DFT results

Q: What does r2SCAN give for solute K atoms in CoSi<sub>2</sub> in Fm-3m, No. 225 (Δμ<sub>i</sub> ≤ 0 and vacancy E<sub>f</sub> ≥ 0 as the only bounds on the rich limits, no limits from other compounds) (remark: this method missed its lab check; this route is in doubt)?
A: The equilibrium activation energy of diffusion by Si vacancies, from its most stable site (Co-rich) is 1.25 eV and the equilibrium activation energy of diffusion by Si vacancies, from its most stable site (Si-rich) is 2.83 eV.

Q: What does RPBE on r²SCAN geometries give for solute La atoms in Si<sub>2</sub>Ta in P6<sub>2</sub>22, No. 180 (Δμ<sub>i</sub> ≤ 0 and vacancy E<sub>f</sub> ≥ 0 as the only bounds on the rich limits, no limits from other compounds) (remark: the same calculation in r2SCAN missed its lab check)?
A: The equilibrium activation energy of diffusion by Si vacancies, from its most stable site (Ta-rich) is 1.62 eV and the equilibrium activation energy of diffusion by Si vacancies, from its most stable site (Si-rich) is 4.29 eV.

Q: What does PBEsol on r²SCAN geometries give for solute Be atoms in NbSi<sub>2</sub> in P6<sub>2</sub>22, No. 180 (Δμ<sub>i</sub> ≤ 0 and vacancy E<sub>f</sub> ≥ 0 as the only bounds on the rich limits, no limits from other compounds) (remark: the same calculation in r2SCAN missed its lab check)?
A: The equilibrium activation energy of diffusion by Si vacancies, from its most stable site (Nb-rich) is 2.74 eV and the equilibrium activation energy of diffusion by Si vacancies, from its most stable site (Si-rich) is 3.73 eV.

Task: estimate the optB86b-vdW on r²SCAN geometries result for dissolved Al in RhSi in Pnma (rich limits set by the pure elements or spontaneous vacancies, ignoring other compounds) (remark: the same calculation in r2SCAN missed its lab check).
Answer: equilibrium activation energy of diffusion by Si vacancies, from its most stable site (Rh-rich) 2.31 eV and equilibrium activation energy of diffusion by Si vacancies, from its most stable site (Si-rich) 4.00 eV

Task: estimate the optB86b-vdW on r²SCAN geometries result for solute Bi atoms in NiSi in Pnma, No. 62 (Δμ<sub>i</sub> ≤ 0 and vacancy E<sub>f</sub> ≥ 0 as the only bounds on the rich limits, no limits from other compounds) (remark: the same calculation in r2SCAN missed its lab check).
Answer: equilibrium activation energy of diffusion by Si vacancies, from its most stable site (Ni-rich) 1.56 eV and equilibrium activation energy of diffusion by Si vacancies, from its most stable site (Si-rich) 2.54 eV